{"formula": "Y₇Pd₂Se₂", "sg": "No. 44", "case": "(0 1 0) surface, film 15.2 angstroms in thickness", "xc": "DFT-HSE06", "work function [eV]": 3.6}
{"formula": "Al₂Te₂BrI", "sg": "No. 1", "xc": "HSE06+D3", "theoretical band gap [eV]": 2.7}
{"formula": "BaPt₂Zn₄", "sg": "No. 136", "case": "(1 0 0) surface, film 7.9 angstroms in thickness", "xc": "DFT (LDA)", "remark": "doubtful: it includes the strain energy of another functional's geometry", "surface energy [J/m2]": 1.7}
{"formula": "CaCuAl", "sg": "I4/mmm", "case": "(100) surface, 4.3 Å film", "xc": "optB86b-vdW", "density of states within about 0.2 eV of the Fermi level [states/eV per atom]": 0.787}
{"formula": "MgZr2", "case": "(10-11) film, about 14 Å thick, with Ca for the outermost Mg", "xc": "WC", "density of states within about 0.2 eV of the Fermi level [states/eV per atom]": 1.088}
{"formula": "SrLaCo", "sg": "No. 63", "case": "(0 0 1) surface, film 7.9 angstroms in thickness", "xc": "r²SCAN+SOC", "remark": "doubtful: it includes the strain energy of another functional's geometry", "surface energy [J/m2]": 0.6}
{"formula": "Zr₃TiSe₈", "sg": "No. 164", "xc": "HSE06+D3(BJ)", "theoretical band gap [eV]": 0.7}
{"formula": "Ba₂TiFeO₆", "sg": "No. 225", "case": "Mo-for-Ti substitution (Mo_Ti), on 1 of 4 sublattice sites", "xc": "PBEsol+DMFT", "largest lasting moment of a d shell in the paramagnet [μB]": 4.395, "largest instantaneous moment of a d shell [μB]": 4.463}
{"formula": "Hf3ZrSe7Te", "sg": "P3m1", "case": "neutral Hf vacancy (site 2 of 3), 36-atom cell, from the pure elements", "xc": "r²SCAN+D3(BJ)", "defect formation energy [eV]": 8.3}
{"formula": "Tl₂MnSnCl₆", "sg": "No. 148", "case": "(112̄0) surface, film 11.1 angstroms in thickness", "xc": "PBEsol+DMFT", "remark": "not the ground state", "largest lasting moment of a d shell in the paramagnet [μB]": 4.831, "largest instantaneous moment of a d shell [μB]": 4.848}
{"formula": "FePd₃", "sg": "No. 194", "case": "Ru-for-Fe substitution (Ru_Fe), on 1 of 6 sublattice sites", "xc": "DFT-r2SCAN", "lattice constant a [Å]": 5.505, "lattice constant c [Å]": 4.417, "mean distance from the doped site to its 12 nearest neighbours [Å]": 2.741, "change in volume per atom [%]": 0.660}
{"formula": "LiAgUF₈", "sg": "No. 119", "xc": "HISS", "theoretical band gap [eV]": 3.3}
{"formula": "YRhZn₄", "sg": "No. 216", "xc": "DFT-r2SCAN", "volume [Å³/atom]": 15}
{"formula": "CoO₂", "case": "Ru-for-Co substitution (Ru_Co) in a sheet, on 1 of 12 sublattice sites", "xc": "r²SCAN+rVV10", "work function [eV]": 7.9}
{"formula": "NbSn₂Se₂S₄", "sg": "No. 12", "xc": "r²SCAN+D3(BJ)-ATM", "energy of formation [eV/atom]": -0.7}
{"formula": "BaSrRhGe", "sg": "No. 160", "case": "neutral vacancy on the Ba sublattice (V_Ba), 28-atom cell, μi = μi(pure element)", "xc": "DFT-HSE06", "remark": "doubtful: it includes the strain energy of another functional's geometry", "defect formation energy [eV]": 1.9}
{"formula": "HfV₂O₇", "sg": "No. 205", "case": "In-for-vanadium substitution (In_V), on 1 of 8 sublattice sites", "xc": "DFT-r2SCAN", "net spin moment of the cell [μB]": 2, "largest spin moment on one atom [μB]": 0.522}
{"formula": "Pd₂NiAu₃Sn₆", "sg": "No. 12", "case": "(1 1 0) surface, film 12.1 angstroms in thickness", "xc": "DFT-PBEsol", "surface energy [J/m2]": 1.0}
{"formula": "W₄NbMoGe₄Si₈", "sg": "No. 38", "xc": "DFT-PBEsol", "volume [Å³/atom]": 14}
{"formula": "CaYIr₄", "sg": "No. 216", "case": "neutral H at an interstitial site (Hᵢ), 24-atom cell, μi = μi(pure element)", "xc": "DFT-r2SCAN", "defect formation energy [eV]": 0.2}
{"formula": "CaYCuTe3", "sg": "P21/m", "xc": "DFT-HSE06", "energy of formation [eV/atom]": -1.4}
{"formula": "Fe₃Al₅", "sg": "No. 123", "case": "(1 1 0) surface, film 4.1 angstroms in thickness", "xc": "DFT-HSE06", "theoretical band gap [eV]": 0.0}
{"formula": "VWGeSi₃", "sg": "No. 99", "case": "As-for-Ge substitution (As_Ge), on 1 of 4 sublattice sites", "xc": "DFT-PBEsol", "density of states within about 0.4 eV of the Fermi level [states/eV per atom]": 0.305}
{"formula": "Ni4Co3In3", "sg": "P2/m", "xc": "BLYP", "net moment [μB/atom]": 0.6}
{"formula": "La₃AuGa₃Ge₂", "sg": "No. 157", "case": "Cd-for-Au substitution (Cd_Au), on 1 of 6 sublattice sites", "xc": "HISS", "density of states within about 0.4 eV of the Fermi level [states/eV per atom]": 0.347}
{"formula": "Y₂Ag₂Sn", "sg": "No. 127", "case": "(1 0 0) surface, film 15.2 angstroms in thickness", "xc": "DFT-HSE06", "remark": "doubtful: it includes the strain energy of another functional's geometry", "surface energy [J/m2]": 1.0}
{"formula": "Zr₃TiSe₂Te₆", "sg": "No. 10", "case": "nanosheet, 2 monolayers", "xc": "DFT (LDA)", "work function [eV]": 5.2}
{"formula": "NbRh₅", "sg": "No. 65", "case": "(1 0 0) surface, film 3.8 angstroms in thickness", "xc": "DFT-PBEsol", "work function [eV]": 4.9}
{"formula": "Hf2ZnC", "sg": "R-3m", "case": "(11-20) surface, 6.5 Å film", "xc": "DFT-HSE06", "remark": "doubtful: it includes the strain energy of another functional's geometry", "surface energy [J/m2]": 2.4}
{"formula": "Mo₃Ru", "sg": "No. 223", "xc": "DFT-PBEsol", "density of states within about 0.4 eV of the Fermi level [states/eV per atom]": 1.072}
{"formula": "Sr₂PtSn₆", "sg": "No. 164", "case": "(0001) surface, film 12.0 angstroms in thickness", "xc": "PET-OMAD-S (machine-learned potential)", "surface energy [J/m2]": 0.6}
{"formula": "BaSeS", "sg": "No. 63", "case": "nanosheet, 1 ML", "xc": "rev-vdW-DF2", "theoretical band gap [eV]": 1.5}